Q: What does PET-OMat-S (machine-learned potential) give for AuAg2Cd [P3m1]?
A: The wavenumber of the lowest-lying optical phonon at the Brillouin zone centre (negative if imaginary) is 41.64 1/cm.

Q: What does PET-MAD-S 1.6 (machine-learned potential) give for Ga2AlAs2Sb [I-4m2] (+1% biaxial strain in the (001) plane)?
A: The wavenumber of the lowest-lying optical phonon at the Brillouin zone centre (negative if imaginary) is 70.16 1/cm.